Simulation summary

WC run on MgGa6Al (P4/mmm), at a pressure of 10 GPa finished: density of states within about 0.2 eV of the Fermi energy = 0.344 states/eV per atom
PBEsol run on MoPSb (Cmc21) finished: density of states within about 0.2 eV of the Fermi energy = 0.220 states/eV per atom
PBEsol run on RePt3O6 (Cmmm), keeping the MnPt3O6 lattice finished: density of states within about 0.2 eV of the Fermi energy = 0.526 states/eV per atom
LDA run on CaAu2Sn7 (I4/mmm) finished: density of states within about 0.2 eV of the Fermi energy = 0.477 states/eV per atom